* α-cristobalite SiO2(101) with 4.9 single silanols per nm², band of the O-H stretch of weakly hydrogen-bonded OH bonded to Si (the higher in wavenumber of 2 such; 2 modes per cell) at the reacting site before the step O-H* + Hf(OEt)4 → O-Hf(OEt)3* + EtOH, 1.6 nm² cell: rev-vdW-DF2 (remark: not checked against measurements) infrared intensity (per cell, field normal to the surface) 6.0 km/mol